According to PBEsol, Ti2CSn MAX phase has an electronic density of states near the Fermi level (within about 0.4 eV) of 0.493 states/eV per atom.